First-principles data

compound  symmetry  case  functional  net magnetization [μB/atom]
MnRuCo2Pb2  P-3m1  -0.75% uniaxial strain along [1-100]  DFT (r2SCAN)  1.05
CoGe2  P-3m1  -  DFT-PBE  0.13
PdCrO2  #12  +3% strain along [010], no Poisson relaxation  HSE03  0.00
MgCuVO4  Cmcm  -  PBE+U  0.00